Simulation summary

Interstitial C in In2 N1 Ti2 (No. 166) was studied in DFT-r2SCAN, where its C binding energy (one added atom) equals -1.85 eV, its volume occupied by a single inserted C atom equals 0.9 Å³ and its C-induced change in net cell magnetic moment (one atom added) equals 0.00 μB.
MnCl2 (P-3m1) was studied in DFT-r2SCAN, where its K<sub>0</sub> equals 15 GPa. In the lab, MnCl2 (R-3m) shows a bulk modulus of 17.8 GPa.
Ba2 O5 W1 (No. 62) was studied in DFT-r2SCAN, where its formation enthalpy equals -2.95 eV per atom.
Within DFT-r2SCAN, Ir3 Ni13 (No. 38) is found to have a maximum local moment m<sub>max</sub> of 0.95 μB, a magnetization of 0.77 T, an absolute value of the spin polarization at E<sub>F</sub> of 56 % and an E(lowest non-FM order) − E(FM) of 53 meV per magnetic atom.